crystal & symmetry & case & experiment & functional & remark & result \\
\hline
adlayer of CH3 on Si-terminated IrSi(011) (axes b < a < c) & - & 1.57 nm² cell & - & r2SCAN+rVV10//rev-vdW-DF2 & not checked against measurements; the surface itself rearranges; a forced packing, past saturation & mean adsorption energy per adsorbate (negative if bound) (12.7 per nm²) -1.39 eV \\
the reaction Rh(acac)3* → Rh(acac)2* + acac* on Rh(111) precovered with 5.1 H per nm² & - & 1.57 nm² cell, acac: acetylacetonate & - & RPBE//rev-vdW-DF2 & DFT didn't follow the whole path; the clean surface's value is doubtful & energy of the transition state less that on the clean surface, both relative to the gas 0.33 eV \\
a Si dangling bond (backed by two Si and one Ge) near the interface of HfO2/SiO2 on Si0.5Ge0.5(001) strained to Si & - & 0.5 Å into the Si0.5Ge0.5 from interface 1, the upper (001) face of Si0.5Ge0.5 against SiO2, total charge 0, reaction: Si• + H2 → Si-H + H & - & HISS + transition-state theory with a kT/h prefactor & one path at one site in one model; the bonds that change differ from those named; the released atom ends up bonded, not free; the same calculation in HSE06 missed its lab check & log10 of the zero-point-corrected forward rate per second (at 125 °C) -4.8; log10 of the zero-point-corrected forward rate per second (at 400 °C) 2.7; log10 of the zero-point-corrected reverse rate per second (at 125 °C) -1.5; log10 of the zero-point-corrected reverse rate per second (at 400 °C) 4.6 \\
perovskite SrTiO3:Zr (1 Zr_Ti per 4 f.u.) & - & (110) film at 0% biaxial strain, space group P1, pseudocubic axes a ≤ b & - & PBEsol on r2SCAN+rVV10 geometries & not checked against measurements; for one orientation of the dopants & mean Born effective charge of Ti along a 6.54 e; mean Born effective charge of Ti along b 6.54 e; mean Born effective charge of Ti along c 6.43 e; mean Born effective charge of O along a -3.01 e; mean Born effective charge of O along b -3.02 e; mean Born effective charge of O along c -3.02 e \\
Si & - & substitutional Cd impurity & Si (Fd-3m): defect level above the valence band 0.55 eV (for Cd, double acceptor, singly charged level), defect level below the conduction band 0.45 eV (for Cd, double acceptor, substitutional) & DD-RSH-CAM & a charge may not be stable & transition level above valence band (-1/-2) 0.98 eV; transition level below conduction band (-1/-2) 0.11 eV \\
ZrHfO4 & Pc & Zr vacancy defect, polar orthorhombic phase, Hf and Zr in alternate (001) planes, charge -3, spin 1/2, about C1 symmetry & - & DD-PBE0 on HSE06 geometries & this charge is never the stable one & net spin on all the Hf atoms 0.00 electrons; net spin on all the O atoms 1.02 electrons; net spin on all the Zr atoms -0.02 electrons \\
a-SiO2 with a surface OH coverage of 4.1 per nm² & - & tricarbonyl(1,3-cyclohexadiene)ruthenium adsorbed on a full inhibitor layer of (dimethylamino)trimethylsilane (bound by SiMe3(NMe2) + H* → SiC3H9* + C2H7N; 2.8 per nm²), 1.45 nm² cell & - & transition-state theory on ωB97M-V//r2SCAN+rVV10 & not checked against measurements; one patch of a glass that a learned potential made; the slab has a lower form; with estimated vibrations & log10 of the rate constant of molecular desorption in s⁻¹ (150 °C) 11.8; log10 of the rate constant of molecular desorption in s⁻¹ (250 °C) 13.0 \\
amorphous In-Ga-Zn oxide (In:Ga:Zn = 2:1:1) & - & O atom (neighbours Ga at 1.98 Å (which has 5 O), Ga at 2.04 Å (5 O), Zn at 2.11 Å (4 O), In at 2.15 Å (5 O); 2.53 Å from the defect) at an O vacancy holding one H (charge +1; as H on metal; the missing O was bonded to 1 In, 1 Ga and 1 Zn; nearest metals Zn at 1.7 Å, In at 2.1 Å, Ga at 2.5 Å, Ga at 3.0 Å and Zn at 3.6 Å) & - & r2SCAN & not checked against measurements; a learned potential made the glass; includes a lasting rearrangement of the glass; without the cell's charged background, about 0.2 eV higher per unit of positive charge; with the core hole its sign may differ & initial-state O 1s binding-energy shift (relative to its element's mean in the defect-free film) 0.37 eV; initial-state O 1s binding-energy shift (relative to the same atom without the defect) 0.90 eV \\
chlorinated rutile TiO2(110) (2.6 terminal Cl/nm², 2.6 bridging Cl/nm²) & - & etch step *TiCl + HCl(g) → *TiCl-Cl + H (on 1 O) (HCl splitting its H-Cl bond), 1.15 nm² cell & - & RPBE//r2SCAN+rVV10 & not checked against measurements; a higher saddle may lie on the way; includes the strain of a crowded layer; other bonds change too; sensitive to the slab's thickness; the product isn't quite the equation's; the saddle covers only a later part of the step; the saddle covers only part of the step & reverse barrier 0.37 eV \\
bixbyite In2O3 & - & complex formed by Ge replacing In and N replacing O, charge +1, spin 1/2, on the In site with 6 O at a mean 2.18 Å, about C1 symmetry, nucleus: O with 1 Ge at 1.98 Å and 3 In at 2.26 to 2.29 Å, 2.64 Å from the atom with the most spin & - & HSE06 & this charge is never the stable one & principal ¹⁷O hyperfine value (smallest in size) -6.40 MHz; principal ¹⁷O hyperfine value (middle in size) -6.80 MHz; principal ¹⁷O hyperfine value (largest in size) -43.3 MHz; core-polarization part of the isotropic ¹⁷O hyperfine coupling 10.1 MHz \\
gas-phase electron-impact dissociative ionization Si(O)H + e⁻ → O⁺ + SiH + 2e⁻ & - & - & - & CCSD(T)//ωB97X-D3(BJ) & not checked against measurements & thermochemical threshold energy at 0 K 19.46 eV \\
amorphous Al2O3 surface at a coverage of 7.2 OH per nm² & - & surface Al atom (bonded to 4 O, and to O of the adsorbate; 1.2 Å below the adsorbate-free surface's top heavy atom) beside adsorbed atomic O, coverage 0.90 per nm² & - & r2SCAN ΔSCF on r2SCAN+rVV10 geometries & one small patch, and a learned potential made the glass; the surface is metastable, as it has a lower form; at best metastable, as a reacted form is lower; a bond of the surface opens & core-level Al 2p3/2 binding-energy shift (relative to the substrate's own line) -0.11 eV; initial-state part of the Al 2p3/2 shift (relative to the substrate's own line) -0.45 eV; final-state (screening) part of the Al 2p3/2 shift (relative to the substrate's own line) 0.34 eV \\
diamond-cubic Ge & Fd-3m & S on Ge's site next to interstitial O, at the measured lattice, charge +2, atom: O with 2 Ge at 1.76 to 1.81 Å, part of the defect & - & r2SCAN & - & Bader charge of O (ground state) -1.21 e \\
Al-substituted Si3Ge (P-4m2, 1.56% of Ge atoms replaced, dopant density 1.9×10²⁰ cm⁻³) & - & ordered alloy, periodic array of neutral dopants, at the undoped r2SCAN lattice, no spin-orbit coupling & - & TASK on r2SCAN geometries & not checked against measurements & shift of the valence band edge on doping (aligned at the host's cores) 0.045 eV; spectral weight kept by the valence band edge 94 %; share of the valence band edge on Al 1.1 %; shift of the conduction band edge on doping (aligned at the host's cores) 0.021 eV; spectral weight kept by the conduction band edge 99 %; share of the conduction band edge on Al 0.3 % \\
polar Pca2₁ phase of HfO2 with 3.12 cat.% Be and compensating vacancies on 1.56% of O sites & - & stress-free, one quasi-random Hf31BeO63 cell & - & r2SCAN+rVV10 & - & mean Born effective charge of Be 1.98 e; mean Born effective charge of Hf 5.19 e; mean Born effective charge of O -2.58 e \\
sinoite (Si2N2O) & - & Zn replacing Si, charge 0, spin 1, about C1 symmetry & - & r2SCAN on HSE06 geometries & - & net spin on all the N atoms 1.78 electrons; net spin on all the O atoms 0.15 electrons; net spin on all the Si atoms 0.00 electrons; net spin on all the Zn atoms 0.06 electrons \\
reaction Sn(GeH3)Cl3(g) + e⁻ → Sn(GeH3)Cl2⁺(g) + Cl⁻(g) + e⁻ & - & - & - & ωB97M-V//ωB97X-D3(BJ) & not checked against measurements & thermochemical threshold energy at 0 K 7.62 eV \\
hydroxylated m-HfO2(-111) with terminal and bridging OH coverages of 2.3 and 2.3 nm⁻² & - & O atom (bonded to C, and to Hf of the surface) of intact adsorbed acetone, coverage 0.76 per nm² & - & r2SCAN ΔSCF on r2SCAN+rVV10 geometries & not checked against measurements; a bond of the surface opens & core-level O 1s binding-energy shift (relative to O bonded to C in gaseous acetone) -1.76 eV; initial-state part of the O 1s shift (relative to O bonded to C in gaseous acetone) 0.09 eV; final-state (screening) part of the O 1s shift (relative to O bonded to C in gaseous acetone) -1.85 eV \\
SiGe (F-43m) with P on 6.25% of the Ge sites (1.5×10²¹ cm⁻³) & - & ordered alloy, periodic array of neutral dopants, at the undoped r2SCAN lattice, no spin-orbit coupling & - & HSE06 on r2SCAN geometries & not checked against measurements & Fermi level above the conduction band edge (undoped host with as many electrons in rigid bands) 0.370 eV; density of states at the Fermi level (undoped host with as many electrons in rigid bands) 6.8e+21 per eV per cm³ \\
InGaZnO4 (amorphous, low density, 5.24 g/cm³) & - & In atom (bonded to 4 O; 2.98 Å from the defect) at an O vacancy (charge +2; the missing O was bonded to 1 In and 2 Ga; nearest metals Ga at 1.9 Å, Ga at 2.0 Å, In at 2.6 Å, In at 3.0 Å and Zn at 3.5 Å) & - & LAK on r2SCAN geometries & such values missed their lab check, which had only other elements; a learned potential made the glass & quadrupole coupling C_Q of ¹¹⁵In -158 MHz \\
hydrogen-passivated (2×1) reconstruction of the silicon (001) surface, outside the reaction site & - & reaction SiH2Cl2(g) → SiH2Cl* + Cl* (dissociative adsorption; SiH2Cl goes to the C atom and Cl to the Si atom) at the two atoms of one dimer (bare Si and bare C), 2.36 nm² cell & - & rev-vdW-DF2//r2SCAN+rVV10 & r2SCAN+rVV10 missed its lab check on barriers & activation barrier (from the adsorbed state) 0.09 eV; transition-state energy (relative to the separated reactants) -0.32 eV; reverse barrier 1.85 eV; overall barrier (largest rise from any state to a later one) 0.09 eV \\
O-loss channel forming WOI2⁻ in DEA to gaseous WO2I2 & - & - & - & PBE0-D3(BJ)//ωB97X-D3(BJ) & not checked against measurements & thermochemical threshold energy at 0 K 4.87 eV \\
OH adsorbed on Mo(321) & - & 1.11 nm² cell & - & rev-vdW-DF2 & - & mean formation energy per adsorbate (12.6 per nm², against H2O(g) and H2(g)) -1.36 eV; mean formation energy per adsorbate (14.4 per nm², against H2O(g) and H2(g)) -1.31 eV \\
AlHF2(ads) → AlF2(ads) + H(ads) on the W(110) surface & - & - & - & r2SCAN+rVV10//rev-vdW-DF2 & the same calculation in rev-vdW-DF2 missed its lab check & activation barrier from the adsorbed reactant 0.01 eV; energy of the transition state relative to the gas-phase reactant -2.92 eV \\